Simulation summary

Calculations on Ga-substituted Si3Ge (P-4m2, 3.12% of Ge atoms replaced, dopant density 3.8×10²⁰ cm⁻³) (ordered alloy, periodic dopants in charge state q = 0, undoped lattice parameters from r2SCAN, w/o SOC) with r2SCAN (remark: the same calculation in HSE06 missed its lab check) yield a calculated change in the band gap (undoped host with as many holes in jellium) of 0.008 eV, an optical effective mass (undoped host with as many holes in jellium) of 0.324 m_e and a unscreened plasma energy (undoped host with as many holes in jellium) of 1.27 eV.